Calculated properties

HSE gives a (001)-cut slab of Pd$_{2}$AuCu$_{2}$ (about 9 Å thick ({110} on the underlying tetragonal axes), with Zn for the outermost Pd) an electronic density of states near the Fermi level (within about 0.2 eV) of 0.290 states/eV per atom. GGA-PBEsol gives a (100)-oriented surface of tetragonal ZrPt$_{7}$Ge$_{2}$ (space group I4/mmm, No. 139) (4.0 Å film) an electronic density of states near the Fermi level (within about 0.2 eV) of 0.629 states/eV per atom.